## β-Ga2O3 (C2/m) with substitutional Ta_Ga at a concentration of 3.2×10²¹ cm⁻³ (8.33% of Ga sites), periodic array of neutral dopants, site beside 6 O, at the undoped r2SCAN lattice, site symmetry m, no spin-orbit coupling
r²SCAN results
remark: not checked against measurements; dopant states pin the Fermi level, so the carrier count is an estimate
total spin moment per impurity: 1.24 μB
Ta local moment: 0.89 μB
local magnetic moment on the neighbors of Ta: 0.01 μB